Q: What does HISS+SOC give for the (100) face of ordered Hg$_{0.4}$Zn$_{0.6}$S$_{0.8}$Se$_{0.2}$ in I$\bar{4}$m2 (7.9 Å thin film)?
A: The VBM depth below vacuum is 6.5 eV.

Task: estimate the optPBE-vdW result for a (100) surface slab of Sr$_2$NiO$_3$Cl (slab thickness of about 8 Å).
Answer: VBM depth below vacuum 4.8 eV